First-principles data

With r2SCAN+rVV10+SOC, we obtain for a Nb-for-Ta substitution (Nb_Ta) in rhombohedral Zr₃TaS₈ (R-3m) (1 out of 4) a substitution energy of 0.1 eV.
With r2SCAN+SOC, we obtain for a P-for-Te substitution (P_Te) in rhombohedral BaLaTe₂ (R-3m) (1 out of 14) a substitution energy of 0.3 eV.
With rev-vdW-DF2, we obtain for a Ti-for-Ba substitution (Ti_Ba) (8-fold site) in tetragonal Ba₃SiO₅ (I4/mcm) (1 out of 12) (remark: doubtful: it includes the strain energy of another functional's geometry) a substitution energy of 2.8 eV.
With MACE-MPA-0 (machine-learned potential), we obtain for Ni substituting for Hg in cinnabar-type HgSe (P3221) (1 in 12) (remark: doubtful: it includes the strain energy of another functional's geometry) a substitution energy of 0.7 eV.
With DFT (PBEsol), we obtain for a Ge-for-Au substitution (Ge_Au) in hexagonal NbAu₂ (P6/mmm) (1 out of 18) a substitution energy of 0.8 eV.
Calculations on a Hf-for-Ta substitution (Hf_Ta) (11-fold site) in orthorhombic TaRuB (Pmma) (1 out of 12) with PET-OMat-S (machine-learned potential) yield a substitution energy of -0.7 eV.
Calculations on a Hg-for-Al substitution (Hg_Al) (8-fold site) in tetragonal HfMnIr₂Co₂Al₂ (P-4m2) (1 out of 8) with AM05 (remark: doubtful: it includes the strain energy of another functional's geometry) yield a substitution energy of 3.0 eV.
With DFT (PBEsol), we obtain for Pb substituting for Si in Nb5Cu4Si4 (I4/m) (1 in 12) (remark: doubtful: two programs disagree under PBEsol) a substitution energy of 3.4 eV.
With rev-vdW-DF2, we obtain for a Te-for-S substitution (Te_S) (site 1 of 5) in 15R-ZnS (1 out of 15) (remark: doubtful: it includes the strain energy of another functional's geometry) a substitution energy of 1.4 eV.
Calculations on an As-for-Sb substitution (As_Sb) (site 2 of 3) in monoclinic Y₆Sb₅Se (C2/m) (1 out of 15) with SOGGA11 (remark: doubtful: it includes the strain energy of another functional's geometry) yield a substitution energy of -0.8 eV.
Calculations on Ru substituting for Fe (next to 8 Fe) in Fe6Si (R-3m) (1 in 24) with PET-OMat-S (machine-learned potential) yield a substitution energy of 0.7 eV.
Calculations on a Hg-for-Al substitution (Hg_Al) (next to 1 Cl) in monoclinic Al₂Te₂ClI (Cm) (1 out of 12) with DFT-LDA (remark: doubtful: it includes the strain energy of another functional's geometry) yield a substitution energy of 2.6 eV.
With vdW-DF3-opt2, we obtain for a Bi substitutional on Al in fluorite-type platinum dialuminide (1-in-16 replacement) a substitution energy of 2.0 eV.
With MACE-MPA-0 (machine-learned potential), we obtain for a W-for-Hf substitution (W_Hf) in cubic HfFe₄Al (F-43m) (1 out of 4) a substitution energy of 1.5 eV.
With r2SCAN+rVV10, we obtain for an As-for-Se substitution (As_Se) (site 3 of 3) in orthorhombic ordered GaSe₀.₇₅S₀.₂₅ (Pmc2₁) (1 out of 12) a substitution energy of 1.8 eV.
With PET-OMAD-S (machine-learned potential), we obtain for a Hf-for-Mo substitution (Hf_Mo) (next to 4 Mo and 12 Ru) in rhombohedral Ti₃Mo₃Ru₇ (R3m) (1 out of 12) a substitution energy of -2.1 eV.
Calculations on a Ru-for-Ta substitution (Ru_Ta) in cubic Laves phase TaCo₂ (1 out of 8) with DFT (r2SCAN) yield a substitution energy of -0.1 eV.
With DFT-LDA, we obtain for a Cd-for-Al substitution (Cd_Al) (12-fold site) in G-phase Ti₆Ni₇Al₁₆ (1 out of 16) (remark: doubtful: it includes the strain energy of another functional's geometry) a substitution energy of 1.6 eV.
Calculations on Mn substituting for Zr in Zr2Si (I4/mcm) (1 in 16) with hybrid DFT (HSE06) (remark: doubtful: it includes the strain energy of another functional's geometry) yield a substitution energy of 2.0 eV.
With r2SCAN+rVV10, we obtain for a Ge-for-Co substitution (Ge_Co) in Heusler MnCo₂Sn (1 out of 16) a substitution energy of 1.4 eV.
With DFT-LDA, we obtain for an Y-for-Sr substitution (Y_Sr) in tetragonal Sr₂PtNSb (P4/mmm) (1 out of 12) (remark: doubtful: it includes the strain energy of another functional's geometry) a substitution energy of -0.1 eV.
Calculations on a Cs-for-Rb substitution (Cs_Rb) in tetragonal RbAgC₂ (P4/mmm) (1 out of 8) with PBEsol+D3(BJ) (remark: doubtful: it includes the strain energy of another functional's geometry) yield a substitution energy of 0.0 eV.
With hybrid DFT (HSE06), we obtain for a Cu-for-Ag substitution (Cu_Ag) (next to 12 Ag) in monoclinic ZrAg₅ (C2/m) (1 out of 30) a substitution energy of 0.3 eV.
With r2SCAN+rVV10, we obtain for a vanadium-for-Fe substitution in trigonal Sr₃Fe₂GaO₉ (P-3m1) (1 out of 6) a substitution energy of -4.8 eV.